Calculated properties

Compound, Symmetry, Method, Theoretical band gap [eV]
V2Ir3Ga, "P4/mmm, tetragonal", DFT-r2SCAN, 0.0
Ni2IrPdSi2, "P4mm, tetragonal", DFT-r2SCAN, 0.0
MoSeCl3, "C2/c, monoclinic", DFT-HSE06, 2.7
IrH2Cl6, C2/c, DFT-HSE06, 1.4
scandium oxide fluoride, "P2_1/c, monoclinic", GW (G0W0@r2SCAN), 7.8
AcScIrO6, "P312, trigonal", DFT-HSE06, 2.1
Y4Ni2SnGe4, "C2/m, monoclinic", DFT-HSE06, 0.0
C5H6AgClN2O4, "P-1, triclinic", DFT-HSE06, 4.1
Mg2Co3Ga, R-3m, DFT-r2SCAN, 0.0
Hf3Co, "Cmcm, orthorhombic", DFT-r2SCAN, 0.0
Y3PdTe2, C2/m, DFT-HSE06, 0.0
Ce6Mg23Sb, "Fm-3m, cubic", DFT-r2SCAN, 0.0
ScHf3Al8, "P3m1, trigonal", DFT-r2SCAN, 0.0
Y6Sc2Zn, "P4_2/mnm, tetragonal", DFT-r2SCAN, 0.0
SrHgCd2F8, "Pmmm, orthorhombic", DFT-HSE06, 4.5
Na2(IO3)(OH), Pmn21, DFT-HSE06, 5.0
V4W2Al3C3, C2/c, DFT-r2SCAN, 0.0
Na6BeS4, "P6_3mc, hexagonal", DFT-HSE06, 3.5
LiMoTcN3, "P2_1/m, monoclinic", DFT-HSE06, 0.0
Rb2RuBr2Cl4, "I4/mmm, tetragonal", r2SCAN+rVV10, 0.3
LiY4AgO8, "Cmmm, orthorhombic", DFT-HSE06, 2.6
Tl2CaTa2O7, "C2/m, monoclinic", DFT-HSE06, 2.8
NaCa2SbO, P4/mmm, DFT-r2SCAN, 1.0
Gd2ReO5, "P4/n, tetragonal", DFT-HSE06, 2.0